DFT results

crystal; symmetry; case; theory; interatomic distance between H and the closest of the silicon atoms neighboring it or its unrelaxed position [Å]; H–Si distance for the 2nd nearest Si atom among the neighbors of H and of its initial site [Å]; interatomic distance between H and the closest of the nitrogen atoms neighboring it or its unrelaxed position [Å]; H–N distance for the 2nd nearest N atom among the neighbors of H and of its initial site [Å]; H–N distance for the 3rd nearest N atom among the neighbors of H and of its initial site [Å]; H–Si distance for the 3rd nearest Si atom among the neighbors of H and of its initial site [Å]
β-Si3N4; P63/m; H on N's site, 2c (on the threefold axis) N site, charge -2, H relaxed off the site, like an interstitial beside a vacancy; HSE06; 1.57; 1.68; 2.15; 2.17; 2.36; 2.47